Simulation summary

formula; symmetry; case; method; result
barium cadmium arsenide (Ba2Cd2As3); C2/m, #12; 300 K; r²SCAN+rVV10; "wavenumber below which vibrational modes carry 50% of the heat current 31 cm⁻¹; wavenumber below which vibrational modes carry 90% of the heat current 84 cm⁻¹"
AsS2; C2, #5; -; r²SCAN+rVV10; "average vibrational frequency of the arsenic atoms 162 cm⁻¹; average vibrational frequency of the sulfur atoms 237 cm⁻¹"
PdO2F2; P-1, #2; -; r²SCAN+rVV10 and r²SCAN; "frequency of the strongest IR mode 344 cm⁻¹; intensity of the strongest infrared line 824 km/mol; summed IR intensity ΣI_IR 1841 km/mol; wavenumber of the highest-lying longitudinal polar phonon 1171 cm⁻¹"
zinc iron chromium oxide (Zn2Fe3CrO8); R-3m, #166; -; r²SCAN+U; cell volume per atom 10.7 A^3/atom